DFT-r2SCAN predicts that manganese impurity at the CSL Σ3 (112)[1-10] symmetric tilt boundary in face-centred cubic rhodium (one segregated atom for every 0.71 nm² of boundary) (remark: this method missed its lab check) has a lowest segregation energy, referenced to a substitutional site in bulk Rh (negative values favour segregation) of -0.04 eV.